Simulation summary

La2Si2O7(011)/SiGe(110) | r2SCAN+rVV10 | work of separation 0.773 J/m² | shortest distance across 1.70 Å | interface dipole -2.27 eV
SiC(110) (F-43m)/LaLuO3(001) stack | r2SCAN+rVV10 with HSE06 band edges | valence offset (film less substrate) 2.05 eV | conduction offset (film less substrate) -2.28 eV
AlInP2(100) [zincblende (110)]/Cs2HgO2(001), lattice match 3 | r2SCAN+rVV10 | work of separation 0.181 J/m² | shortest distance across 3.62 Å | interface dipole 1.12 eV
BaAg2(011)/WB(001) | r2SCAN+rVV10 | work of separation 1.76 J/m² | shortest distance across 2.19 Å | contact potential -2.29 eV
Pt(111)–Li2SiO3(100) (lithium metasilicate type) interface | r2SCAN+rVV10 (remark: this method failed a lab check: a work of adhesion's change between two substrates) | work of separation 0.590 J/m² | work of adhesion (at most twice the metal's surface energy) 0.595 J/m² | contact angle 136 degrees
Hf3Al3C5(0001)/MgSiAs2(100) | r2SCAN+rVV10 | shortest distance across 2.37 Å | interface dipole -1.48 eV
triclinic VLaN3 [P1] | r2SCAN meta-GGA | magnetic moment 0.00 μB/atom
KHgF3(100)/CuInO2(01-12) stack | r2SCAN+rVV10 with HSE06 band edges | valence offset (film less substrate) -1.04 eV | conduction offset (film less substrate) -0.556 eV
Na2PtO2(001)/cubic ZnS(110) | r2SCAN+rVV10 | work of separation 0.336 J/m² | shortest distance across 3.04 Å | interface dipole -0.734 eV
6H SiC(10-10)/PbS(100) stack | r2SCAN+rVV10 with HSE06 band edges | valence offset (film less substrate) -1.35 eV | conduction offset (film less substrate) 1.12 eV
phosphorene on MoS2 | r2SCAN+rVV10 with HSE06 band edges | electron barrier from the lower sheet into the upper 0.301 eV
P2/c MgWO4(010) on I-42d CuInS2(101) | r2SCAN+rVV10 with HSE06 band edges | valence offset (film less substrate) -2.32 eV | conduction offset (film less substrate) 1.31 eV
TiN(100)/ZnTe(100) | r2SCAN+rVV10 (remark: this method failed a lab check: work of separation) | work of separation 0.904 J/m²
Ti3AlC(111) deposited on Cu3AsS4(110) | r2SCAN+rVV10 with HSE06 band edges (remark: this method failed a lab check: a barrier's change between two metals on one substrate) | electron barrier 0.301 eV | hole barrier 0.669 eV
P4/nmm BiOF(001) on I-42m Cu2ZnGeS4(001) | r2SCAN+rVV10 | work of separation 0.486 J/m² | shortest distance across 2.23 Å | interface dipole -0.546 eV
BaF2(111)/Bi2Te2Se(0001) | r2SCAN+rVV10 | work of separation 0.300 J/m² | shortest distance across 3.48 Å | interface dipole 0.0527 eV
SnO2(110)/hexagonal CdSe(10-10) | r2SCAN+rVV10 | work of separation 1.10 J/m² | shortest distance across 2.18 Å | interface dipole 0.776 eV
hexagonal Pb3Y5 [P6_3/mcm] | r2SCAN meta-GGA | density 7.52 g/cm³ | energy above competing phases -73 meV/atom | cohesive energy 4.38 eV/atom | states at Fermi level 0.50 per eV per atom
tetragonal PbTiO3(100)/AlGaAs2(001) [zincblende (100)] | r2SCAN+rVV10 | work of separation 1.26 J/m² | shortest distance across 1.87 Å | interface dipole -0.628 eV
In3Ti/a-SiO2 gate stack | r2SCAN meta-GGA (remark: a learned potential made the glass) | effective work function 4.13 eV | work function of the parted electrode 4.15 eV | unrelaxed work of separation 0.173 J/m²
BaMg2P2(0001)/SiGe(110) stack | r2SCAN+rVV10 with HSE06 band edges | valence offset (film less substrate) -1.25 eV | conduction offset (film less substrate) -0.498 eV
CuTe(001)/KBr(100) | r2SCAN+rVV10 | shortest distance across 3.90 Å | interface dipole 0.122 eV
WSSe on Mo0.25W0.75S2 | r2SCAN+rVV10 | binding energy 18.0 meV/Å² | spacing 3.47 Å | interface dipole -0.0648 eV
MoSi2(001) deposited on Cu2GeS3(010) | r2SCAN+rVV10 with HSE06 band edges (remark: this method failed a lab check: a barrier's change between two metals on one substrate) | electron barrier 0.421 eV | hole barrier 0.810 eV
ML Bi2Te3 in contact with Ni(100) | r2SCAN+rVV10 with HSE06 band edges (remark: the sheet didn't stay whole; this method failed a lab check: a barrier's change between two contacts, against spectra) | hole barrier 1.24 eV
TiN(001)–LaScO3(100) (orthorhombic perovskite type) interface | r2SCAN+rVV10 (remark: this method failed a lab check: a work of adhesion's change between two substrates) | work of separation 1.06 J/m² | work of adhesion (at most twice the metal's surface energy) 1.06 J/m² | contact angle 114 degrees
NiAs-type TiSb [P6_3/mmc] | r2SCAN meta-GGA | density 6.39 g/cm³ | energy above competing phases -54 meV/atom | cohesive energy 4.18 eV/atom | states at Fermi level 0.77 per eV per atom
hexagonal BN(0001)/BaPdS2(010) | r2SCAN+rVV10 | work of separation 0.366 J/m² | shortest distance across 3.15 Å | interface dipole -0.180 eV
NdGa2(10-11)/Ag2SeO4(011) | r2SCAN+rVV10 | shortest distance across 1.91 Å | interface dipole -1.07 eV
Tl(0001)–TiO2(001) (brookite structure) interface | r2SCAN+rVV10 with HSE06 band edges | electron barrier 0.493 eV
Si(100)/Sr2Ta2O7(010) stack | r2SCAN+rVV10 with HSE06 band edges | valence offset (film less substrate) 3.70 eV | conduction offset (film less substrate) 0.454 eV
Sc2O3(110)/BAs(110) | r2SCAN+rVV10 | work of separation 1.76 J/m² | shortest distance across 1.48 Å | interface dipole -3.53 eV